Calculated properties

Formula, System, Theory, Remark, Initial-state Zn 1s binding energy relative to the average for zinc in the defect-free film [eV], "Zn 1s BE shift (initial state only, same atom, defective minus pristine) [eV]"
a-In-Zn-O (cation ratio In:Zn = 1:1), "Zn atom (with a share of the trapped electrons; neighbours O at 2.00, 2.01 and 2.04 Å; nearest metal Zn at 2.59 Å; 1.8 Å from the defect) at an O vacancy (charge 0; the missing O was bonded to 1 In and 3 Zn; nearest metals Zn at 1.4 Å, Zn at 1.8 Å, Zn at 1.9 Å, In at 2.3 Å and Zn at 3.0 Å)", r²SCAN, not checked against measurements; a learned potential made the glass; with the core hole its sign may differ, 0.89, 0.85